First-principles data

In3PtLa (I4mm, tetragonal), +1% biaxial strain in the (001) plane by PET-OMAD-S (machine-learned potential) (remark: doubtful: it relaxed to a cell whose proportions differ from the given one's by over 8%) -> lowest optical-branch frequency at the BZ center (negative for an imaginary mode) 29.39 cm^-1
ZrPdP (P-62m) by PBEsol -> E_form -1.18 eV atom⁻¹
Zn3Cd4S6Se (R3m, rhombohedral), at 1 GPa by HSE06 (remark: without LO-TO splitting) -> maximum zone-center phonon frequency (no LO-TO splitting) 338 cm^-1
GaPtBa (P4/nmm, tetragonal) by PBEsol -> lowest optical-branch frequency at the BZ center (negative for an imaginary mode) -33.12 cm^-1
FrInO2 (I-42d), +2% uniaxial strain along [100], other dimensions held by r²SCAN -> ⟨d_NN⟩ 2.340 Å, shortest bond length from O to its first coordination sphere 2.064 Å, longest O–X distance (X = first-shell neighbor) 2.071 Å
MgSrSbH (P3m1, trigonal) by PBEsol -> Debye characteristic temperature from elastic data 260.7 K
Ti3STe5 (P3m1) by BEEF-vdW -> E_form -0.79 eV atom⁻¹
In3Pt2Pd (P-3m1, trigonal) by PBEsol -> average DOS within approximately ±0.4 eV of the Fermi level 0.359 states/eV per atom, Hill shear modulus 20.34 GPa, Hill Young's modulus E_H 58.27 GPa, highest phonon frequency at q = 0 for the cell used in the calculation 154.1 cm^-1, energy relative to the composition-weighted average of PdIn and PtIn in their Pm-3m forms -17.02 meV/atom, Poisson's ratio (Hill) 0.432
GaAu2Hf (P4/mmm, tetragonal) by HSE06 -> average volume per atom 18.3 A^3/atom
Sn2VS2Se4 (P3m1, trigonal), on the lattice of TaSn2S2Se4 by HSE06 -> average DOS within approximately ±0.2 eV of the Fermi level 0.244 states/eV per atom, spin polarization P close to the Fermi level 62.07 %, largest on-site spin moment 1.854 μB
In2TlNaCl4 (P2/m, monoclinic) by PBEsol -> average ε_∞ 4.794, mean long-wavelength refractive index 2.190
GaAl2As3 (I-4m2) by HSE06 -> calculated band gap 2.08 eV
antiperovskite InLa3O (Pm-3m, cubic) by SevenNet-l3i5 (machine-learned potential) -> E_form -1.46 eV atom⁻¹
Co3Fe2Mn (P2/m, monoclinic) by PET-OMat-S (machine-learned potential) (remark: without LO-TO splitting) -> maximum zone-center phonon frequency (no LO-TO splitting) 293 cm^-1
InCu2Ag3 (P-6m2, hexagonal) by PET-OMat-S (machine-learned potential) -> bulk modulus B 85 GPa
AlCo3Hf2 (Cmmm, orthorhombic) by PET-OMat-S (machine-learned potential) -> E_form -0.45 eV atom⁻¹